Computed values

| Crystal | Space group | System | Functional | Remark | Average electron effective mass [mₑ] | measured |
|---|---|---|---|---|---|---|
| NiMg₂O₄ | #65 | on the lattice of Mg2PdO4 | GGA-PBEsol | doubtful | 1.23 | - |
| SrCu2O2 | I41/amd | +1.5% biaxial strain in the (100) plane | r2SCAN meta-GGA | - | 1.29 | - |
| BaGa2B2O7 | Cmcm | - | r2SCAN-L | - | 0.45 | - |
| C₃Cl₃N₃ | #15 | at 8 GPa | DFT-LDA | - | 2.30 | - |
| C₃₀H₂₀ | #2 | at 1 GPa | AK13 | doubtful | 6.00 | - |
| CuPN₂ | #122 | -1.6% uniaxial strain along [001] | WC | - | 0.40 | - |
| wurtzite cadmium selenide | #186 | - | GGA-PBEsol | - | 0.05 | electron mass = 0.13 m_e (mean value) |
| Zn₆MgTe₇ | #160 | - | r2SCAN meta-GGA | - | 0.12 | - |
| FeOBr | P2/c | - | rVV10 | doubtful: the gap is so narrow that the bands may be inverted | 2.08 | - |
| PbSnS2 | Amm2 | +2% biaxial strain in the (001) plane, other dimensions held | rVV10 | - | 0.16 | - |
| C₁₀H₆O₆ | #15 | at 6 GPa | r2SCAN+rVV10 | - | 1.89 | - |
| SrGeH₆ | #166 | - | GGA-PBEsol | doubtful: the gap is so narrow that the bands may be inverted | 0.26 | - |